Q: What does r²SCAN give for RhFeZr₄ (#124)?
A: The modulus of rigidity (G) is 27.5 GPa, the Young's modulus E is 76.6 GPa, the Poisson's ratio ν is 0.39, the crystal density is 7.44 g/cm^3, the B is 118 GPa and the universal anisotropy index A^U is 1.4.